1. amorphous SiO₂ with a surface OH density of 4.1 nm⁻², band of the Si-O stretch of OH bonded to Si (mixed with the bend of OH bonded to Si; motion of the slab's own bonds; the higher in wavenumber of 2 such; one mode per cell) at the reacting site after the step O-H* + SiMe3(OEt) → O-SiMe2(OEt)* + CH4, slab model with a cell area of 1.5 nm²: DFT-PBEsol (remark: one small patch, and a learned potential made the glass; the product may have lower forms) mean length of the stretching bonds 1.606 Å